Simulation summary

cubic SrRuO3 [Pm-3m] by r²SCAN (remark: doubtful) → formation energy -2.03 eV/atom
Ba3ZrTi2O9 [Amm2] by MACE-MPA-0+D3(BJ) (machine-learned potential) → formation energy -3.35 eV/atom
Zn₃In₃Lu₂ [Pmm2, #25] by PET-OMAD-S (machine-learned potential) → formation energy -0.29 eV/atom
TaInK₄Cl₁₂ [R-3m, #166] by rSCAN (remark: doubtful: it includes the strain energy of another functional's geometry) → formation energy -1.83 eV/atom
Hg₂Cd₅SeTe₆ [Imm2, #44] by PET-MAD-S 1.6+D3(BJ) (machine-learned potential) → formation energy -0.46 eV/atom
Al₃PdNiNd [P6₃/mmc, #194] by PBEsol → formation energy -0.66 eV/atom
As4S3Te3 [C2/m] by optB88-vdW → formation energy -0.08 eV/atom
WSO₆ [P4/mmm, #123] by PBEsol → formation energy -1.18 eV/atom
Ge₂BiSb₃Se₈ [C222, #21] by PET-MAD-S 1.6 (machine-learned potential) → formation energy -0.15 eV/atom
AlIn₅N₃As₃ [Cm, #8] by SevenNet-0 (machine-learned potential) → formation energy -0.06 eV/atom
Ga3AlN2P2 [Cm] by WC → formation energy -0.39 eV/atom
Zr₂Si₆C₅Ge₃ [P3m1, #156] by PET-OMAD-S (machine-learned potential) (remark: doubtful: it includes the strain energy of another functional's geometry) → formation energy 0.04 eV/atom
MoV₃Ta₂C₆ [P3m1, #156] by PET-OMAD-S (machine-learned potential) → formation energy -0.46 eV/atom
Ga2LuAlO6 [R3] by SevenNet-0 (machine-learned potential) → formation energy -2.58 eV/atom
PtVSe₂Te₂ [Pm, #6] by r2SCAN+D3(BJ) (remark: doubtful: it includes the strain energy of another functional's geometry) → formation energy -0.45 eV/atom
SnHfO₄ [I4₁/a, #88] by PBEsol (remark: doubtful: it includes the strain energy of another functional's geometry) → formation energy -2.65 eV/atom
TiCoNiSi6 [P3m1] by PBE (remark: doubtful: it includes the strain energy of another functional's geometry) → formation energy -0.37 eV/atom
Mo₃CB₂ [Amm2, #38] by PET-OMAD-S (machine-learned potential) → formation energy -0.14 eV/atom
MoPdSe₄ [P2/m, #10] by PET-MAD-S 1.6 (machine-learned potential) (remark: doubtful: it includes the strain energy of another functional's geometry) → formation energy -0.31 eV/atom
WPbO₅ [Amm2, #38] by LDA (remark: doubtful: it includes the strain energy of another functional's geometry) → formation energy -1.76 eV/atom
24R-carborundum by PET-MAD-S 1.6 (machine-learned potential) → formation energy -0.34 eV/atom; vs lab value: SiC (phase not stated): formation enthalpy -65.3 kJ/mol (298 K, marked uncertain)
CuLiCl₂ [P4/mmm, #123] by PBEsol → formation energy -1.08 eV/atom
HfZrO4 [P4/mmm] by PBEsol → formation energy -3.57 eV/atom
PbSnBa₂O₆ [P4/mmm, #123] by vdW-DF-C09 → formation energy -2.19 eV/atom
LiInP₂O₆ [C2, #5] by r²SCAN (remark: doubtful: it includes the strain energy of another functional's geometry) → formation energy -2.04 eV/atom
TiCo₂RuSi₈ [Pmmm, #47] by LDA (remark: doubtful: it includes the strain energy of another functional's geometry) → formation energy -0.46 eV/atom
PdCs₂I₆ [I4/mmm, #139] by PBE → formation energy -0.92 eV/atom
HfZrSe4 [P-4m2] by WC (remark: doubtful: it includes the strain energy of another functional's geometry) → formation energy -1.09 eV/atom
ScGe2GaTe5 [P3m1] by vdW-DF-cx → formation energy -0.45 eV/atom
InScSe₂Te [R3m, #160] by PBEsol (remark: doubtful: it includes the strain energy of another functional's geometry) → formation energy -0.89 eV/atom
Ga5Al3As8 [P3m1], P3m1 order with 25% unlike pairs by LDA (remark: doubtful: it includes the strain energy of another functional's geometry) → formation energy -0.35 eV/atom
MnZr₅Sb₉ [P4/n, #85] by PBE → formation energy -0.50 eV/atom